Computed values

With GGA-PBEsol, we obtain for Ti5V3Al2N6 (P3m1) a D(E) averaged from about 0.4 eV below to about 0.4 eV above E$_{F}$ of 0.515 states/eV per atom, a shear modulus (VRH average) of 151.6 GPa, an aggregate Young's modulus Y (VRH) of 369.8 GPa, an elastic constant C$_{11}$ of 424.9 GPa, an elastic constant C$_{12}$ of 126.7 GPa and an elastic constant C$_{13}$ of 122.7 GPa.
With GGA-PBEsol, we obtain for Al$_{4}$CuRu (I4/mmm) a D(E) averaged from about 0.4 eV below to about 0.4 eV above E$_{F}$ of 0.467 states/eV per atom.
Calculations on neutral S on the Nb site in Pt$_{3}$Nb$_{2}$S$_{8}$Se$_{2}$ (P$\bar{3}$m1) (simulation box of 45 atoms) with r2SCAN+D3(BJ) (remark: doubtful: the cells may differ in a second way, such as a distortion that only some of them made, so their differences needn't come from the stated change) yield a D(E) averaged from about 0.4 eV below to about 0.4 eV above E$_{F}$ of 0.204 states/eV per atom.
With AM05, we obtain for a Sn atom occupying a Co lattice site in C15 Co$_{2}$Ti (substituted fraction x = 1/16) a D(E) averaged from about 0.4 eV below to about 0.4 eV above E$_{F}$ of 1.434 states/eV per atom.
With r²SCAN, we obtain for a Hg atom occupying a Zn lattice site in ZnAgScY (F$\bar{4}$3m) (substituted fraction x = 1/8) a D(E) averaged from about 0.4 eV below to about 0.4 eV above E$_{F}$ of 0.770 states/eV per atom.
With optPBE-vdW, we obtain for Fe$_{3}$VTa$_{2}$ (R$\bar{3}$m) a D(E) averaged from about 0.4 eV below to about 0.4 eV above E$_{F}$ of 1.253 states/eV per atom, a spin polarization near E$_{F}$ of -13.03 % and a largest local magnetic moment (spin contribution) of 1.170 Bohr magnetons.
With MS1, we obtain for the neutral Y self-interstitial in CuNi$_{4}$Y$_{2}$As$_{3}$ (P$\bar{4}$m2) (simulation box of 30 atoms) a D(E) averaged from about 0.4 eV below to about 0.4 eV above E$_{F}$ of 0.464 states/eV per atom.
Calculations on a neutral vacancy on the Al sublattice (site 3 of 3) in Al$_{12}$Sr (I4/mmm) (simulation box of 52 atoms) with GGA-PBEsol yield a D(E) averaged from about 0.4 eV below to about 0.4 eV above E$_{F}$ of 0.427 states/eV per atom.
Calculations on Ta2CSeTe (P3m1) with r2SCAN+D3(BJ) yield a D(E) averaged from about 0.4 eV below to about 0.4 eV above E$_{F}$ of 0.209 states/eV per atom.
Calculations on a Mo atom occupying a Zr lattice site (site 2 of 2) in AuZr$_{4}$C$_{2}$As (P$\bar{6}$m2) (substituted fraction x = 1/16) with GGA-PBEsol yield a D(E) averaged from about 0.4 eV below to about 0.4 eV above E$_{F}$ of 0.548 states/eV per atom.
With SCAN+rVV10, we obtain for a Cd atom occupying a Si lattice site in dizirconium silicide (I4/mcm) (25% Cd doping) a D(E) averaged from about 0.4 eV below to about 0.4 eV above E$_{F}$ of 0.706 states/eV per atom.
With HSE, we obtain for a neutral N interstitial in Rh$_{3}$Ir$_{3}$Mo$_{2}$ (P$\bar{6}$m2) (simulation box of 24 atoms) a D(E) averaged from about 0.4 eV below to about 0.4 eV above E$_{F}$ of 0.559 states/eV per atom.